Calculated properties

Formula  Space group  Method  Hole effective mass (harmonic mean over directions) [mₑ]
Tl2HSCl  P4mm  r²SCAN  0.382